Simulation summary

monoclinic ZrO2 (P2_1/c), aluminum on the zirconium site, charge 0, spin 1/2, about C1 symmetry, nucleus: Zr with 7 O at 2.04 to 2.30 Å, 4.77 Å from the atom with the most spin / r2SCAN on HSE06 geometries (remark: a lower, rearranged state exists; the isotropic part lacks core polarization; in a test radical the isotropic part was over 25% off the all-electron value) / axial hyperfine parameter b of ⁹¹Zr (defined by A∥ = a + 2b): -0.60 MHz